First-principles data

- α-YSF [P4/nmm]: r2SCAN pressure coefficient of the band gap dE_g/dP -22.5 meV/GPa, calculated band gap volume deformation potential 2.56 eV, calculated direct-gap volume deformation potential aV 2.56 eV, bulk modulus 114 GPa